Compound; Space group; Case; Theory; Remark; Result
a 2-atom Fe cluster on bare NiAl(110); -; lowest form found, unreacted with the surface; r2SCAN+rVV10; this method missed its lab check; "cluster binding energy per atom vs. separated adatoms on the surface (positive = bound) 0.05 eV; binding energy of one atom to the rest of the adsorbed cluster, relative to an isolated adatom (positive if bound) 0.10 eV; formation energy per atom with respect to bulk metal 1.28 eV; energy released per atom on forming the adsorbed cluster from free gas-phase atoms (positive if exothermic) 3.60 eV"
single Zn atom on suspended single-layer 1H-MoTe2 with one V_Te in the top face; -; at the transition state for passing through; r2SCAN+rVV10; -; sheet distortion energy (E_dist) 2.99 eV
lone Zn adatom at a step of W(110) whose edge runs along a close-packed row; -; -; transition-state theory on RPBE with r2SCAN+rVV10's prefactor; the same calculation in r2SCAN+rVV10 missed its lab check on barriers; "single-path hop rate of a step-attached adatom along the step foot at 25 °C 4.6e+07 s⁻¹; single-path hop rate of a step-attached adatom along the step foot at 100 °C 4.2e+08 s⁻¹; single-path hop rate of a step-attached adatom along the step foot at 250 °C 5.2e+09 s⁻¹; single-path hop rate of a step-attached adatom along the step foot at 400 °C 2.1e+10 s⁻¹"
carbon; Fd-3m; interstitial hydrogen atom at a pure-edge Lomer dislocation, Burgers vector 1/2⟨110⟩, line along ⟨110⟩, glide plane (001), core structure: 5/7 ring, one defect per 10.1 Å of line; r²SCAN; the crystal between the cell's cores is strongly sheared; "nearest-neighbor distance of H in bulk, q = 0 1.13 Å; Löwdin partial charge of H in the bulk for the 0 charge state 0.22 e; Hirshfeld-projected atomic moment of hydrogen in the bulk for defect charge 0 0.04 μ_B; defect-induced volume change upon relaxation in the bulk, charge 0 5.0 Å3"
Ga on Si's site near the interface of Si3N4 on the polar faces of Al0.25Ga0.75N; -; 1.9 Å into the amorphous Si3N4 from interface 1, the metal face, (0001), of Al0.25Ga0.75N against Si3N4, at a site bonded to 4 N; HSE; "one site in one model; a metastable level; the defect moves or rebonds away from this site; this method missed its lab check; includes rebonding"; "defect transition level above the valence band of Al0.25Ga0.75N for charge 0 → -1, without lattice relaxation after the transition 2.40 eV; E_relax after vertical transition (0 → -1) 1.32 eV; mass-weighted distortion ΔQ (0/-1) 9.5 amu^½ Å"
Pt on Si's site near the interface of pseudomorphic Si0.75Ge0.25 on Si(001); -; 1.9 Å into the Si from interface 1, at a site bonded to 4 Si; r²SCAN; one site in one model; "spacing of the (q/q−1) and (q+1/q) charge transition levels, U_eff = ε(q/q−1) − ε(q+1/q), at q = +1 0.18 eV; spacing of the (q/q−1) and (q+1/q) charge transition levels, U_eff = ε(q/q−1) − ε(q+1/q), at q = 0 0.48 eV; spacing of the (q/q−1) and (q+1/q) charge transition levels, U_eff = ε(q/q−1) − ε(q+1/q), at q = -1 0.29 eV"
amorphous In-Ga oxide (In:Ga = 2:1); -; "In atom (bonded to 6 O; 3.70 Å from the defect) at an O vacancy with one H 4.4 Å away (charge +1; as H on metal; the missing O was bonded to 1 In and 2 Ga; the metals nearest to the vacant site are Ga at 2.1 Å, Ga at 2.5 Å, In at 2.7 Å, In at 3.1 Å and Ga at 3.2 Å)"; r²SCAN; "not checked against measurements; a learned potential made the glass; without the cell's charged background, about 0.2 eV higher per unit of positive charge; with the core hole its sign may differ"; "initial-state In 1s binding energy relative to the average for indium in the defect-free film -0.07 eV; change in the atom's initial-state In 1s binding energy on introducing the defect 0.03 eV"
Sb_Ta in a-Ta50N32O18; -; mean over sites; RPBE on r2SCAN geometries; "not checked against measurements; a learned potential made the glass; other atoms move most in some hops; only 2 sites gave a value; sites were chosen for an easy hop of the host's atom"; ΔE‡ for the hop into a neighboring Ta vacancy 1.34 eV